Task: estimate the HSE06 on r2SCAN geometries result for an In atom (bonded to 5 O at 2.08 to 2.22 Å) in amorphous In<sub>2</sub>O<sub>3</sub> (a-In<sub>2</sub>O<sub>3</sub>) (quenched, defect-free, sample ID 1) (remark: such values missed their lab check, which had only other elements; a learned potential made the glass).
Answer: quadrupole coupling C_Q of ¹¹⁵In 254 MHz

Task: estimate the scalar-relativistic CCSD(T) result for the hydrogen–tungsten neutral-atom pair in isolation (lowest electronic state found, head-on collision, vs. center-of-mass energy) (remark: not checked against measurements; lacks spin-orbit coupling, which matters here).
Answer: distance of closest approach (at 1 eV) 1.194 Å, distance of closest approach (at 3 eV) 1.118 Å, distance of closest approach (at 10 eV) 0.960 Å, distance of closest approach (at 30 eV) 0.762 Å and distance of closest approach (at 100 eV) 0.543 Å